Simulation summary

* monoclinic HfO₂(1̄11) with a hydroxylated surface of 2.3 μ1-OH and 2.3 bridging OH per nm², onto which 6.1 HF per nm² were added, recoil ejection of H2O from the surface, kick along the outward normal to the group H2O as a whole, which has no covalent bonds to the surface and whose O is outermost, 1.31 nm² cell at 0 K: HSE06 on r2SCAN geometries (remark: not checked against measurements) energy cost of removing a neutral H₂O group with both fragment and surface held rigid 0.83 eV
* initially bare Si(100), with buckled dimers (p(2×2)), then modified (added Cl: 10.2 per nm²), recoil ejection of Si from the surface, kick along the outward normal to the Si atom and not to its ligands, which has 1 Si-Si and 3 Si-Cl bonds to the surface or its ligands and lies 1.03 Å below the highest atom, 1.18 nm² cell at 0 K: PBEsol on r2SCAN geometries (remark: the same calculation in r2SCAN missed its lab check on differences between elements' cohesive energies) rigid dissociation energy for loss of neutral Si (no atoms relaxed) 12.89 eV